First-principles data

| compound | symmetry | method | result |
|---|---|---|---|
| RuCu4Al5 | P4/m, #83 | DFT-HSE06 | formation enthalpy -0.4 eV/atom |
| In3Se2S2 | C2/m, #12 | DFT-PBEsol | atomic volume 23 Å³/atom |
| SnBiO2Br | I4mm, #107 | DFT-HSE06 | calculated bandgap 2.2 eV |
| ZrTiNSe | R3m | DFT-r2SCAN | phonon-induced electrical resistivity parallel to the basal plane at room temperature 36.79 uOhm cm; c-axis ρ_e-ph at room temperature 43.27 uOhm cm; λ_e-ph 0.664; electron mean free path at room temperature 3.412 nm |